Calculated properties

According to r2SCAN, the (10-11) surface of ZrMn6Ge6 (P6/mmm) (7.7 Å film) has a net magnetization of 1.27 μB/atom. According to r2SCAN, the (10-10) surface of Hf2Mn3Fe (P63/mmc) (4.2 Å film) has a net magnetization of 2.01 μB/atom. According to r2SCAN, the (110) facet of orthorhombic Co4 Fe1 Ir1 (Pmmm, no. 47) (8.2 Å thin film) (remark: not the ground state) has a net magnetization of 1.80 μB/atom. According to HISS, the (100) facet of monoclinic Fe4 Ga1 Zn1 (C2/m, no. 12) (3.5 Å thin film) has a net magnetization of 2.13 μB/atom. At the mBEEF level, C14 Mg₂Er shows a net magnetization of 0.89 μB/atom. According to HSE06, the (112̄0) facet of trigonal Co2 Ni7 (P3̄1m, no. 162) (4.2 Å thin film) (remark: doubtful: the run may have ended in a false, metastable or unconverged electronic or spin state) has a net magnetization of 1.12 μB/atom. At the PBEsol level, the (112̄0) facet of trigonal Co₂N (dicobalt nitride) (P3̄1m, no. 162) (4.6 Å thin film) shows a net magnetization of 0.39 μB/atom. At the HSE06 level, the (311) facet of L12 MnNi₃ (Pm3̄m, no. 221) (6.3 Å thin film) shows a net magnetization of 1.60 μB/atom. At the LDA level, a slab model of the (001) surface of Ta2 W1 (approx. thickness 10 Å, V instead of the outermost Ta) shows a net magnetization of 0.17 μB/atom. At the HLE17 level, a (110) film of RhPt4 (about 9 Å thick ({210} on the underlying cubic axes), with Ni for the outermost Pt) shows a net magnetization of 0.71 μB/atom. At the r2SCAN level, rhombohedral O6 Ru1 Zn4 (R3̄c, no. 167) shows a net magnetization of 0.18 μB/atom. According to HSE06, the (100) facet of tetragonal Mn1 O6 Sr2 Te1 (I4/m, no. 87) (11.2 Å thin film) (remark: not the ground state) has a net magnetization of 0.40 μB/atom. At the HSE06 level, a slab model of the (001) surface of Co3 Ni2 Pt1 (approx. thickness 10 Å, Fe instead of the outermost Co) (remark: doubtful: the run may have ended in a false, metastable or unconverged electronic or spin state) shows a net magnetization of 1.61 μB/atom. At the LDA level, the (001) surface of Fe8Sn (I4/mmm) (3.6 Å film) shows a net magnetization of 2.33 μB/atom. At the HSE06 level, tetragonal Mo2 O6 V1 (P4₂/mnm, no. 136) shows a net magnetization of 0.11 μB/atom. According to optB88-vdW, the (111) facet of cubic Co1 Pt3 (Pm3̄m, no. 221) (6.6 Å thin film) has a net magnetization of 0.75 μB/atom. According to r2SCAN, the (112̄0) facet of rhombohedral Gd1 K1 S2 (R3̄m, no. 166) (6.1 Å thin film) has a net magnetization of 1.75 μB/atom. At the HSE06 level, the (001) surface of KFeCl4 (P21/c) (4.9 Å film) shows a net magnetization of 0.83 μB/atom. According to PBEsol, monoclinic As2 O8 Sc1 V1 (C2/m, no. 12) has a net magnetization of 0.17 μB/atom. At the r2SCAN level, the (110) facet of tetragonal Al4 Co1 Cu3 (P4/mmm, no. 123) (8.2 Å thin film) shows a net magnetization of 0.09 μB/atom. At the PBEsol level, orthorhombic ordered Zr₀.₇₅Ti₀.₂₅FeH (Fmm2, no. 42) shows a net magnetization of 0.30 μB/atom. At the PBEsol level, a slab model of the (100) surface of Ga5 Mn2 (approx. thickness 9 Å, Sn instead of the outermost Ga) shows a net magnetization of 0.62 μB/atom. At the PBEsol level, the (010) facet of monoclinic Ag2 Cr2 Mn1 S6 (C2/m, no. 12) (5.1 Å thin film) shows a net magnetization of 0.48 μB/atom. At the PBEsol level, the (001) facet of orthorhombic Co6 Fe5 Si1 (Immm, no. 71) (11.8 Å thin film) shows a net magnetization of 1.86 μB/atom. At the LDA level, the (112̄0) facet of rhombohedral Pt1 U1 (R3̄m, no. 166) (8.5 Å thin film) shows a net magnetization of 0.44 μB/atom. According to r²SCAN+rVV10, the (100) surface of Y2MnAsO8 (I-4m2) (7.1 Å film) has a net magnetization of 0.17 μB/atom. At the HSE06 level, Pt3PdNi4 (P4mm) (remark: doubtful: the cells may be in different spin or electronic states, so their differences needn't come from the stated change) shows a net magnetization of 0.65 μB/atom. At the r2SCAN level, the (0001) facet of hexagonal CmCl₃ (P6₃/m, no. 176) (6.2 Å thin film) shows a net magnetization of 1.75 μB/atom. According to PBEsol, the (100) surface of TiCo2Al (Imm2) (6.2 Å film) has a net magnetization of 0.19 μB/atom. At the HISS level, the (110) facet of tetragonal C2 Cr1 Ta1 (P4/mmm, no. 123) (10.8 Å thin film) shows a net magnetization of 0.66 μB/atom. At the BLYP level, a slab model of the (110) surface of Mg2 Mn1 S6 Sc2 (~10 Å thick, indexed on the ordered crystal's axes, outermost S replaced by Te) shows a net magnetization of 0.45 μB/atom. At the SCAN level, Mn2Ru4SbAs (P4/mmm) shows a net magnetization of 1.00 μB/atom.